Computed values

Compound	Symmetry	System	Functional	Remark	γ_surf [J m⁻²]
Si3C	P-6m2	(11-20) surface, 6.8 Å film	PET-OMat-S (machine-learned potential)	-	0.52
ordered W0.5Mo0.5Ge2	P4/mmm	(110)-oriented surface, slab thickness = 9.3 Å	r²SCAN+SOC	doubtful: it includes the strain energy of another functional's geometry	1.80
KBaHgSb	F-43m	(110)-oriented surface, slab thickness = 5.8 Å	r²SCAN+rVV10	-	0.44
Ga4AlP4As	I-4m2	(100)-oriented surface, slab thickness = 7.8 Å	PET-OMAD-S (machine-learned potential)	-	0.85
SnGe2Se2Te	Cmc21	(110)-oriented surface, slab thickness = 5.7 Å	DFT-HSE06	-	0.05
Pd5Sn	Cmme	(110)-oriented surface, slab thickness = 6.8 Å	DFT-HSE06	doubtful: it includes the strain energy of another functional's geometry	1.27
BaCaNi4Ge2	P-6m2	(11-20) surface, 4.1 Å film	DFT-HSE06	doubtful: it includes the strain energy of another functional's geometry	1.09
alpha-V2O5	Pmmn	(100)-oriented surface, slab thickness = 3.5 Å	DFT-HSE06	-	0.33
Ba2ScO4	I4/mmm	(100)-oriented surface, slab thickness = 6.2 Å	DFT-HSE06	doubtful: it includes the strain energy of another functional's geometry	0.78
BaBi2O6	P-31m	(11-20)-oriented surface, slab thickness = 11.2 Å	DFT (LDA)	doubtful: it includes the strain energy of another functional's geometry	1.06
Sr3PbTe4	P4/mmm	(110) surface, 6.6 Å film	vdW-DF2	doubtful: it includes the strain energy of another functional's geometry	0.30
zircon-type ScAsO4	-	(110)-oriented surface, slab thickness = 4.8 Å	DFT-r2SCAN	-	0.95
Co2Pt2Cu3	C2/m	(100)-oriented surface, slab thickness = 10.2 Å	PET-OMat-S (machine-learned potential)	-	2.04
In3Al2P5	C2/m	(010) surface, 7.5 Å film	DFT-PBEsol	-	0.75
BaNiF6	R-3m	(11-20)-oriented surface, slab thickness = 7.3 Å	HISS+SOC	doubtful: it includes the strain energy of another functional's geometry	0.23
GdCu	Pm-3m	(110) surface, 9.7 Å film	DFT-PBEsol	-	1.06
D019 TiCo3	-	(0001)-oriented surface, slab thickness = 8.2 Å	DFT-PBEsol	-	2.46
PdAu3Cu2In3	P-62m	(10-10)-oriented surface, slab thickness = 13.2 Å	BLYP	doubtful: it includes the strain energy of another functional's geometry	0.40
BaAu3Bi3	P63/m	(0001) surface, 4.8 Å film	WC	doubtful: it includes the strain energy of another functional's geometry	0.73
SrCuAs	P-6m2	(11-20)-oriented surface, slab thickness = 8.3 Å	DFT (LDA)	doubtful: it includes the strain energy of another functional's geometry	1.01
CsRbBr2F2	I4mm	(100)-oriented surface, slab thickness = 4.2 Å	r²SCAN+D3(BJ)	-	0.28
Pd7InSb2	I4/mmm	(100)-oriented surface, slab thickness = 4.0 Å	optB88-vdW	doubtful: it includes the strain energy of another functional's geometry	1.23
Sr2P	Fd-3m	(110)-oriented surface, slab thickness = 11.0 Å	optB88-vdW	doubtful: it includes the strain energy of another functional's geometry	0.82
V8Mo	I4/mmm	(100)-oriented surface, slab thickness = 8.9 Å	DFT-PBEsol	-	2.84
Heusler-type Mn3Si	-	(110)-oriented surface, slab thickness = 7.9 Å	MACE-MPA-0 (machine-learned potential)	-	2.14
Pd6Al5	Immm	(001)-oriented surface, slab thickness = 6.4 Å	MEAM (force field)	-	1.01
Hf6MnZn5	Immm	(001)-oriented surface, slab thickness = 13.7 Å	DFT-HSE06	doubtful: it includes the strain energy of another functional's geometry	1.89
RhPd	P3m1	(11-20)-oriented surface, slab thickness = 5.4 Å	rev-vdW-DF2	doubtful: it includes the strain energy of another functional's geometry	2.37
AuAgCu2	Pmmm	(110)-oriented surface, slab thickness = 4.4 Å	EAM (force field)	-	1.19
CsBH4	F-43m	(001)-oriented surface, slab thickness = 14.4 Å	r²SCAN+rVV10	-	0.15
MgAg2Cu	I4/mmm	(100)-oriented surface, slab thickness = 4.0 Å	TM	doubtful: it includes the strain energy of another functional's geometry	1.29
NaLiTe	P4/nmm	(100)-oriented surface, slab thickness = 6.7 Å	sX-LDA	doubtful: it includes the strain energy of another functional's geometry	0.47